Crystal	Symmetry	Case	Functional	Remark	Result
polar orthorhombic Hf₀.₅Zr₀.₅O₂(111) thin film (space group Pca2_1) with rhodium (111) top and bottom electrodes shorted together	-	6 cation planes thick, ordered alloy, fcc Rh strained to fit the film, abrupt single-domain model, polarization counted from cubic fluorite, with 1/2 O added and 1/2 H added for each outermost cation at its top interface, at the bottom electrode	RPBE on r2SCAN+rVV10 geometries	the same calculation in r2SCAN+rVV10 missed its lab check; includes any change in the interface's bonding	ΔφBn on switching P from pointing toward the electrode to pointing away from it -0.06 eV
interstitial O near the Si(001)/HfO₂ interface	-	interface 2, lower Si (001) face/HfO₂, 0.6 Å on the Si side, 2 Si coordination for charge +2, 2 Si coordination for charge 0	DFT-r2SCAN	one site in one model; shallow levels aren't counted	equilibrium charge state at EF = E_VBM of Si 2 e; stable charge state at the Si CBM 0.00 e
rhombohedral LaAlO3	R-3c	interstitial H next to interstitial H, charge +2, atom: Al with 6 O at 1.82 to 2.03 Å, 2.0 Å from the defect	r2SCAN ΔSCF	such values missed their lab check, which had only other elements	change in aluminum 2p binding energy from its perfect-crystal value 0.49 eV; initial-state component of the aluminum 2p XPS chemical shift, referenced to the defect-free host 0.48 eV; screening contribution to the Al 2p binding-energy shift with respect to the pristine crystal 0.01 eV
zinc blende Si₀.₅Ge₀.₅	F4̄3m	Mn(Si), an ordered alloy, charge +1, spin 1, about Td symmetry, nucleus: Si with 4 Ge at 2.40 Å, 6.79 Å from the atom with the most spin, mean of 12 alike	DFT-HSE06	may be spin-contaminated; the isotropic part lacks core polarization	eigenvalue of A(²⁹Si) closest to zero -0.06 MHz; ²⁹Si hyperfine parameter A2 (principal values ordered by magnitude) -0.55 MHz; silicon-29 hyperfine interaction along the principal axis of strongest coupling -0.72 MHz
gaseous Ni(C2H5)Cl2I	-	-	PW6B95-D3(BJ)//ωB97X-D3(BJ)	spin-contaminated; a ground state's spin is unsure; a species has a lower, rearranged form	S–T gap (E_singlet − E_triplet) 1.2 kJ mol⁻¹
amorphous oxide of In and Ga in the atomic ratio 2:1	-	O atom (bonded to 3 In and 1 Ga; 2.76 Å from the defect) at an O vacancy holding two H (charge +2; as one H on metal and a hydroxyl; the missing O was bonded to 1 In and 2 Ga; nearest metals Ga at 2.0 Å, Ga at 2.1 Å, In at 2.4 Å, In at 3.0 Å and Ga at 3.7 Å)	HSE06 on r2SCAN geometries	such values missed their lab check; a learned potential made the glass	¹⁷O quadrupole coupling C_Q (eQV_zz/h) -2.94 MHz
*MoOCl₄ → *MoCl₄ + *O on CO*-precovered Mo(110), 5.3 CO* nm⁻²	-	1.12 nm² surface supercell	rev-vdW-DF2	this method missed its lab check on clean surfaces' barriers; the saddle has no imaginary mode on a rigid slab; the layer rearranges into a higher form than its reference, and a lower one may exist; any barrier to entering the layer is left out; further bonds break past the saddle	apparent activation barrier, referenced to the gas-phase reactant -5.10 eV
the reaction NiCp(NO)* → Ni(NO)* + (Cp)* on Ni/Si-terminated NiSi(111) precovered with 2.6 H per nm²	-	1.16 nm² cell	r2SCAN+rVV10//rev-vdW-DF2	the same calculation in rev-vdW-DF2 missed its lab check on clean surfaces' barriers; DFT didn't follow the whole path	transition-state energy relative to the adsorbed reactant 1.21 eV; apparent activation barrier, referenced to the gas-phase reactant -1.63 eV; change in apparent activation energy relative to the clean surface, both measured from the gas phase 0.39 eV
β-Si₃N₄(0001) surface terminated with 6.0 NH₂ and 6.0 NH per nm²	-	band of the Hf-N stretch of N bonded to two C and Hf (mixed with the torsion of CH3 bonded to N; one mode per cell) at the reacting site after the step N-H* + HfCp(NMe2)3 → N-Hf(C5H5)(NMe2)2* + HNMe2, 1.5 nm² supercell	r2SCAN+rVV10	the product may have lower forms; less sure, as it couples to atoms that were held	contrib. of named motion to band 53 %
N_O defect near the interface between amorphous HfO₂ and the amorphous In₃GaZn₂O₈ beneath it	-	distance to interface 1 = 0.5 Å, in a-HfO₂, nearest neighbors 2 × Hf, 1 × In, 1 × Zn	DFT-HSE06	one site in one model; shallow levels aren't counted; includes a wider rearrangement of the stack; a more oxidized form may be more stable	stable charge state at the VBM of amorphous In₃GaZn₂O₈ 5 e; stable defect charge for the Fermi level at the bottom of the conduction band of amorphous In₃GaZn₂O₈ -1 e
transition state of the gas-phase ligand exchange CrO2Cl2 + Al(N(CH3)2)3 → CrO2(N(CH3)2)Cl + Al(N(CH3)2)2Cl	-	along the singlet reaction coordinate	ωB97X-D3(BJ)	-	distance between the Al and Cl atoms of the bond being made 2.88 angstrom; Mayer bond order of the forming Al-Cl bond 0.13
Cl on O's site in amorphous In-Zn oxide (In:Zn = 1:5)	-	mean over sites, Fermi level at the conduction band minimum, against ½Cl2 and ½O2	DFT-HSE06	a learned potential made the glass; not checked against measurements; some sites trap no further electrons	formation energy in charge state +1 1.08 eV
amorphous oxide of In and Zn in the atomic ratio 2:1	-	O atom (of a hydroxyl; neighbours Zn at 2.00 Å (which has 4 O), In at 2.18 Å (6 O), In at 2.26 Å (6 O); H at 1.011 Å; 1.01 Å from the defect) at interstitial H (charge +1; as a hydroxyl; nearest metals Zn at 2.3 Å, In at 2.6 Å, In at 2.7 Å, In at 2.8 Å and In at 2.8 Å), spectral broadening 1 eV, measured ZnO peak used as the energy calibration standard	r2SCAN with half a core hole	not checked against measurements; a learned potential made the glass	absolute height of the 1st of 2 peaks in the oxygen K-edge absorption spectrum 0.86 Mb; maximum cross-section σ_max of O K-edge absorption peak 2 of 2 1.61 Mb
amorphous In-Ga-Zn oxide (In:Ga:Zn = 1:2:1)	-	H atom (neighbours Ga at 1.53 Å (which has 3 O); nearest O at 2.60 and 2.65 Å) at interstitial H (charge -1; as H on metal; nearest metals Ga at 1.5 Å, Zn at 2.3 Å, Ga at 3.1 Å, Ga at 3.2 Å and Ga at 3.2 Å)	LAK on r2SCAN geometries	such values missed their lab check, which had only other elements; a learned potential made the glass; usually not the lowest form at this charge	²H quadrupole coupling C_Q (eQV_zz/h) 0.084 MHz; EFG asymmetry parameter η 0.14
gas-phase ligand-exchange reaction MoOCl₄ + Ga(CH₃)₃ → MoO(CH₃)Cl₃ + Ga(CH₃)₂Cl	-	-	PW6B95-D3(BJ)//ωB97X-D3(BJ)	not checked against measurements	activation enthalpy ΔH‡ at 298 K for the singlet pathway from isolated reactants -11.1 kJ mol⁻¹
a shorted capacitor of tetragonal (P4mm) KNbO3 (001) between Ru-ended RuAl(001) electrodes	-	16 cation planes thick, ending in NbO2 below and KO above, CsCl-type RuAl strained to fit the film, abrupt single-domain model, polarized toward the top interface, planes counted from the interface that the polarization points away from	r2SCAN+rVV10	not checked against measurements; the electrode is strained by up to 5.8%	out-of-plane polar cation–anion displacement δz in cation plane 13 0.11 angstrom; out-of-plane polar cation–anion displacement δz in cation plane 14 0.04 angstrom; out-of-plane polar cation–anion displacement δz in cation plane 15 0.11 angstrom; out-of-plane polar cation–anion displacement δz in cation plane 16 -0.22 angstrom
reaction Ir(MeCp)(cod)* → Ir(MeCp)* + cod* on Ir(111) precovered with 5.6 CO per nm²	-	1.61 nm² cell, cod: 1,5-cyclooctadiene	optB88-vdW//rev-vdW-DF2	the same calculation in rev-vdW-DF2 missed its lab check on clean surfaces' barriers; a lower path, on which other bonds change too, may exist; DFT didn't follow the whole path	transition-state energy relative to the adsorbed reactant 1.90 eV; apparent activation barrier, referenced to the gas-phase reactant 0.55 eV
α-Al2O3	R-3c	Ca on Al's site next to Mg on Al's site, in its lowest form at each charge	DFT-r2SCAN	not checked against measurements	relaxation volume (charge state -1, electron reservoir at the VBM) 16.3 Å3; ΔV_rel (q = -1, EF = EC) 8.3 Å3
α-cristobalite SiO2(101) with 4.9 single silanols per nm²	-	band of the bend of OH bonded to Si (one mode per cell) at the reacting site after the step O-H* + Hf(OEt)4 → O-Hf(OEt)3* + EtOH, 1.6 nm² cell	r2SCAN+rVV10	not checked against measurements; the product may have lower forms	per-cell infrared absorption intensity for light polarized normal to the surface 6.6 km/mol
cubic BN	F4̄3m	Nᵢ, charge +1, D2d symmetry, local vibrational mode: the only one, mainly a stretch of N-N	PBEsol at r2SCAN's lattice	-	harmonic vibrational wavenumber 1677 cm^-1
Ag	Fm-3m	Ir on Ag's site at the coherent twin boundary on (111), relative to its site in the bulk	r2SCAN (VASP)	not checked against measurements	site energy ΔE in a hexagonal (ABA) stacking environment, 0.0 Å from the central plane of the planar defect 0.029 eV; segregation energy in a cubic-stacked layer 2.4 Å from the fault centre 0.019 eV; segregation energy in a cubic-stacked layer 4.8 Å from the fault centre 0.000 eV
TS2, oxidation of Ge-Si by the HO₂⁻ ion in water, cluster GeH(GeH₃)₂-SiH₃ (model of SiGe)	-	3 further explicit waters, etchant at 1 mol/L, multistep oxidation; at this point: Ge-Si breaks	ωB97M-V/SMD//B3LYP-D4	-	bond order (Wiberg) of the Ge–Si linkage to the departing fragment 0.44; IAO net charge q(Ge) of the central atom -0.20 e
CuAl₂ (θ phase) (211) twin boundary with Pd on Cu sites	-	solute swapped for a Cu atom 0.5 Å from the plane of the boundary, one per 0.74 nm² of boundary area	DFT-r2SCAN	not checked against measurements	ΔE_seg from a substitutional site in bulk CuAl₂ (negative = attractive) -0.17 eV
amorphous In-Ga-Zn oxide (In:Ga:Zn = 3:1:2)	-	O atom (bonded to 3 In and 1 Zn; 3.51 Å from the defect) at an O vacancy (charge 0; the missing O was bonded to 2 In, 1 Ga and 1 Zn; nearest metals In at 1.7 Å, Ga at 1.8 Å, In at 2.7 Å, Zn at 2.7 Å and Ga at 3.6 Å)	DFT-r2SCAN	such values missed their lab check; a learned potential made the glass	¹⁷O quadrupole coupling C_Q (eQV_zz/h) -2.30 MHz; EFG asymmetry parameter η 0.47
one Ca atom on free-standing monolayer 1H-MoS2 with three empty S columns about one ring	-	-	rev-vdW-DF2 on r2SCAN+rVV10 geometries	the same calculation in r2SCAN+rVV10 missed its lab check	ETS (through-sheet penetration, free atom = 0) -1.41 eV; energy difference between the penetration transition state and an adatom on the pristine sheet, positive if the transition state is higher -0.06 eV
substitutional Ir on one Si site 0.4 Å below the Si-terminated NbSi₂(101̄2) surface	-	-	rev-vdW-DF2	-	z(Ir) − z(top atoms of clean surface) -0.28 angstrom; Ir displacement from the ideal lattice site 0.24 angstrom; nearest Ir–Si separation 2.48 angstrom; nearest Ir–Nb separation 2.63 angstrom; QTAIM charge of Ir -1.14 e; largest shift in a host atom's position 0.61 angstrom
H₂ adsorbed on the clean Pd(111) surface	-	coverage 0.95 per nm², reacted: split into 2 × H (on Pd), 1 H-H bond opened	RPBE	the same calculation in r2SCAN+rVV10 missed its lab check; other products may be lower	energy change on reactive adsorption of the gas-phase molecule (negative if exothermic) -0.87 eV
hexagonal Ti₃SiC₂	P6₃/mmc	cadmium diffusing by the vacancy mechanism, substitutional on the Si site, paired with V_Si	DFT-r2SCAN	this method missed its lab check; diffusion in real samples may be far faster	activation energy for diffusion including the vacancy formation energy relative to bulk silicon 2.88 eV
O₂ adsorbate on Ru(0001) predosed with 1.3 cod per square nanometre	-	1.59 nm² cell, cod: 1,5-cyclooctadiene	rev-vdW-DF2	an adsorbed state may be short-lived; it may split as it lands	net charge of the adsorbed species by Bader analysis -0.89 e; ΔΦ_ads 0.14 eV; harmonic ν_max of the adsorbate 598 cm^-1
SiO₂/Si(110) stack	-	O atom (bonded to 1 P at 1.59 Å and 1 Si at 1.60 Å with an angle of 166°; bonded to the added P; 4.0 Å into the amorphous SiO2 from the interface) at a Si dangling bond (backed by three O) with P in place of the Si (charge 0; 4.3 Å into the amorphous SiO2 from the interface) in a stack	r2SCAN ΔSCF on HSE06 geometries	atoms' shifts narrowly missed their lab check; one small model of the interface	ΔEB(O 1s) relative to the same atom in the defect-free system 0.04 eV
amorphous mixed oxide of indium, gallium and zinc in the atomic proportions 1:1:2	-	Ga atom (bonded to 4 O; 3.35 Å from the defect) at an O vacancy (charge +2; the missing O was bonded to 2 In and 2 Zn; nearest metals Zn at 1.8 Å, In at 2.3 Å, In at 2.3 Å, Zn at 2.8 Å and Ga at 3.3 Å)	HSE06 on r2SCAN geometries	such values missed their lab check; a learned potential made the glass; the sign means little, as η is near 1	gallium-71 quadrupolar coupling C_Q 19.9 MHz
amorphous In-Ga-Zn oxide (In:Ga:Zn = 1:3:6)	-	O atom (bonded to 1 Ga and 2 Zn; 3.46 Å from the defect) at an O vacancy holding two H (charge 0; as two H on metals; the missing O was bonded to 4 Zn; nearest metals Zn at 1.8 Å, Zn at 2.1 Å, Zn at 2.4 Å, Zn at 2.8 Å and Ga at 3.4 Å)	DFT-r2SCAN	not checked against measurements; a learned potential made the glass; with the core hole its sign may differ	initial-state O 1s core-level binding energy shift relative to the O average in the defect-free film 0.20 eV; initial-state chemical shift of the O 1s XPS binding energy from the same atom's defect-free value 0.05 eV